Simulation summary

[PBE] MgCdZnO3 (Cm, #8), neutral Cd vacancy (site 1 of 2), supercell size: 36 atoms: mean outward shift of the defect site's first shell of neighbours = 0.089 Å, largest shift of a host atom = 0.236 Å